First-principles data

Crystal & System & Theory & Remark & Computed bandgap shift upon doping, measured between the host-like band edges [eV] \\
\hline
Zn-substituted AlP (F-43m, Al-site dopant fraction 6.25%, dopant concentration 1.5×10²¹ cm⁻³) & periodic array of neutral dopants, at the undoped r2SCAN lattice, no spin-orbit coupling & r²SCAN & the same calculation in HSE06 missed its lab check & -0.057 \\
AlP (F-43m) with Mg on 1.56% of the Al sites (3.8×10²⁰ cm⁻³) & periodic array of neutral dopants, at the undoped r2SCAN lattice, no spin-orbit coupling & TASK on r2SCAN geometries & the same calculation in HSE06 missed its lab check & -0.043 \\
Zn2SnO4 (P4122) with Si on 3.12% of the Zn sites (7.7×10²⁰ cm⁻³) & periodic array of neutral dopants, site beside 4 O, at the undoped r2SCAN lattice, site symmetry 2, no spin-orbit coupling & TASK on r2SCAN geometries & the same calculation in HSE06 missed its lab check; another form is close in energy, and other methods may prefer it & -0.147 \\
InSb (F-43m) with Zn replacing 1.56% of the In atoms (2.3×10²⁰ cm⁻³) & periodic array of neutral dopants, at the undoped r2SCAN+rVV10 lattice, no spin-orbit coupling & r²SCAN & the same calculation in HSE06 missed its lab check & -0.002 \\
2H-MoS2 (P63/mmc) substitutionally doped with rhenium to 7.7×10²⁰ cm⁻³ (4.17% of the molybdenum sites) & bulk layered crystal, periodic array of neutral dopants, at the undoped r2SCAN+rVV10 lattice, no spin-orbit coupling & r2SCAN on r2SCAN+rVV10 geometries & the same calculation in HSE06 missed its lab check & -0.012 \\
Cl_O-doped rutile-type GeO2 (P42/mnm) at 1.04% O-site occupancy (7.5×10^20 cm^-3) & periodic array of neutral dopants, at the undoped r2SCAN lattice, no spin-orbit coupling & r²SCAN & the same calculation in HSE06 missed its lab check & -0.008 \\
diamond (Fd-3m structure) in which silicon substitutes for 3.12% of the carbon atoms (5.5×10²¹ impurities per cubic centimeter) & periodic array of neutral dopants, at the undoped r2SCAN lattice, no spin-orbit coupling & r²SCAN & the same calculation in HSE06 missed its lab check & -0.291 \\
ZnSe (F-43m) with Br on 1.56% of the Se sites (3.4×10²⁰ cm⁻³) & periodic array of neutral dopants, at the undoped r2SCAN lattice, no spin-orbit coupling & TASK on r2SCAN geometries & the same calculation in HSE06 missed its lab check & -0.028 \\